DFT results

Si dangling bond (backed by two N and one O) with added O near the interface of Si4O5N2 on Si(001), 4.1 Å into the amorphous Si4O5N2 from interface 1; hybrid DFT (HSE06) (remark: one site in one model; the site was built around H, so may be tight; a lower structure may be missing; the passivant also bonds to other atoms; its rebonding leaves an atom further out short of a bond; not checked against measurements); binding energy (positive if bound) relative to a free O atom (charge +1 before and after): 6.71 eV; binding energy (positive if bound) relative to a free O atom (charge 0 before and after): 6.38 eV; binding energy (positive if bound) relative to a free O atom (charge -1 before and after): 6.70 eV; binding energy (positive if bound) relative to a free O atom (Fermi level at the VBM of Si): 6.60 eV; binding energy (positive if bound) relative to a free O atom (Fermi level at mid-gap of Si): 6.38 eV; binding energy (positive if bound) relative to a free O atom (Fermi level at the CBM of Si): 6.52 eV
an N vacancy with added O near the interface of SiO2 on the polar faces of GaN, 5.9 Å into the GaN from interface 2, the N face, (000-1), of GaN against SiO2; hybrid DFT (HSE06) (remark: one site in one model; not checked against measurements); binding energy (positive if bound) relative to a free O atom (charge +1 before and after): 7.87 eV; binding energy (positive if bound) relative to a free O atom (Fermi level at mid-gap of GaN): 7.87 eV; binding energy (positive if bound) relative to a free O atom (Fermi level at the CBM of GaN): 7.59 eV